When CaF2-type PtAl2 (uniaxial strain ε = +1% along [111]) is calculated with LDA, the average DOS within approximately ±0.2 eV of the Fermi level is 0.391 states/eV per atom, the average vF is 9.989 10⁵ m/s, the energy difference ΔE with respect to the unstrained lattice is 0.851 meV atom⁻¹ and the longitudinal stress in uniaxial tension (+) or compression (−) is 1.416 GPa.